r²SCAN+rVV10 gives glassy C₅₅H₇N₁₁Si₂₇ (mass density 2.098 g cm⁻³) (remark: a learned potential made the glass) a specific heat capacity in the harmonic approximation at 100 K of 0.209 kJ/(kg K), a specific heat capacity in the harmonic approximation at 150 K of 0.380 kJ/(kg K), a specific heat capacity in the harmonic approximation at 200 K of 0.540 kJ/(kg K), a specific heat capacity in the harmonic approximation at 250 K of 0.681 kJ/(kg K), a specific heat capacity in the harmonic approximation at room temperature of 0.802 kJ/(kg K) and a specific heat capacity in the harmonic approximation at 400 K of 0.990 kJ/(kg K).

r²SCAN+rVV10 predicts that amorphous Sn60In40 oxide (remark: a learned potential made the glass) has a specific heat capacity in the harmonic approximation at 100 K of 0.158 kJ/(kg K), a specific heat capacity in the harmonic approximation at 150 K of 0.233 kJ/(kg K), a specific heat capacity in the harmonic approximation at 200 K of 0.292 kJ/(kg K), a specific heat capacity in the harmonic approximation at 250 K of 0.335 kJ/(kg K), a specific heat capacity in the harmonic approximation at room temperature of 0.367 kJ/(kg K) and a specific heat capacity in the harmonic approximation at 400 K of 0.407 kJ/(kg K).

r2SCAN meta-GGA gives amorphous Fe70B18Mo12 (remark: a learned potential made the glass) a specific heat capacity in the harmonic approximation at 500 K of 0.449 kJ/(kg K) and a specific heat capacity in the harmonic approximation at 600 K of 0.456 kJ/(kg K).

r²SCAN+rVV10 gives glassy SiO₂-B₂O₃ (molar ratio 75.8:24.2) (remark: a learned potential made the glass) a specific heat capacity in the harmonic approximation at 100 K of 0.291 kJ/(kg K), a specific heat capacity in the harmonic approximation at 150 K of 0.440 kJ/(kg K), a specific heat capacity in the harmonic approximation at 200 K of 0.570 kJ/(kg K), a specific heat capacity in the harmonic approximation at 250 K of 0.682 kJ/(kg K), a specific heat capacity in the harmonic approximation at room temperature of 0.779 kJ/(kg K) and a specific heat capacity in the harmonic approximation at 400 K of 0.934 kJ/(kg K).